Crystal; Space group; Case; Functional; Result
Na2Ag2TeSe; P4mm; 1 + 1 superlattice; PBE; volume 24.3 Å³/atom
tetragonal ordered Mo0.5W0.5O3; No. 99; 1/1 SL; PBE; formation energy -2.04 eV/atom
rhombohedral InAlO3; No. 161; -; PW91; calculated band gap 2.30 eV
Co2AgPd; P-6m2; 1 + 1 superlattice; EAM (force field); "shear modulus (Hill average) 50.56 GPa; Young's modulus (Hill average) 137.3 GPa; elastic constant C11 249.4 GPa; elastic constant C12 145.9 GPa; elastic constant C13 108.9 GPa; elastic constant C33 230.9 GPa"